Q: What does r2SCAN meta-GGA give for a slab model of the (101) surface of Th₂Ag (about 9 Å thick, with Zn for the outermost Ag)?
A: The work function is 3.24 eV.

Task: estimate the DFT (PBE) result for the (001) facet of CdAl₅ in P2/m (14.4 Å film).
Answer: work function 4.04 eV

Q: What does DFT (PBE) give for a slab model of the (110) surface of TaC (about 10 Å thick, with V for the outermost Ta)?
A: The work function is 4.40 eV.

Q: What does r2SCAN meta-GGA give for the (100) facet of D022 TaAl₃ (15.3 Å film)?
A: The work function is 4.37 eV.
When TaAl3 (phase not stated) is measured, the work function is 3 eV (1500 K, approximate).